Computed values

tetragonal FeRh₂Pt (P4/mmm), neutral V_Fe, supercell size: 32 atoms by r2SCAN+rVV10 => density of states within about 0.4 eV of the Fermi level 0.794 states/eV per atom, spin polarisation near the Fermi level -0.94 %, net spin moment of the cell 29.94 μB, largest spin moment on one atom 3.479 μB
hexagonal LaCo₄B (P6/mmm), Sr_La (20-fold site), 1 of 6 replaced by DFT (PBEsol) => density of states within about 0.4 eV of the Fermi level 1.139 states/eV per atom, spin polarisation near the Fermi level -54.69 %, net spin moment of the cell 20.62 μB, largest spin moment on one atom 1.669 μB
hexagonal Ti₃Ir₂Ge₃ (P6̄2m), Ga_Ge, 1 of 9 replaced by DFT (PBEsol) => density of states within about 0.4 eV of the Fermi level 0.635 states/eV per atom
tetragonal MnGaGe (P4/nmm), Zn_Ga, 1 of 8 replaced by DFT (PBEsol) => density of states within about 0.4 eV of the Fermi level 0.548 states/eV per atom, spin polarisation near the Fermi level -30.81 %, net spin moment of the cell 14.81 μB, largest spin moment on one atom 1.921 μB
cubic Ti₆Ir₇Al₁₆ (Fm3̄m) by r2SCAN+D3(BJ)-ATM+SOC (remark: doubtful) => density of states within about 0.4 eV of the Fermi level 0.502 states/eV per atom
Pt2Ni2Cu3Ru (I4mm) by r2SCAN meta-GGA => density of states within about 0.4 eV of the Fermi level 0.968 states/eV per atom, spin polarisation near the Fermi level -49.81 %, largest spin moment on one atom 1.574 μB
orthorhombic Pd₅SnAs₂ (Immm) by DFT-LDA => density of states within about 0.4 eV of the Fermi level 0.508 states/eV per atom
trigonal Si₃C₂Sn (P3m1), B_C (site 2 of 4), 1 of 12 replaced by DFT (PBEsol) => density of states within about 0.4 eV of the Fermi level 0.078 states/eV per atom
hexagonal LaPdGa (P6̄m2), Al_Ga, 1 of 12 replaced by DFT (PBEsol) => density of states within about 0.4 eV of the Fermi level 0.770 states/eV per atom
tetragonal Re₄CrSi₃ (I4/mcm) by DFT (PBEsol) => density of states within about 0.4 eV of the Fermi level 0.785 states/eV per atom
HfTe3 (P21/m), Bi substituting for Hf, 1 in 8 by vdW-DF3-opt1 => density of states within about 0.4 eV of the Fermi level 0.357 states/eV per atom
rhombohedral Hf₂ZrN₂ (R3m), H_N (next to 3 Hf and 3 Zr), 1 of 14 replaced by rev-vdW-DF2 => density of states within about 0.4 eV of the Fermi level 0.453 states/eV per atom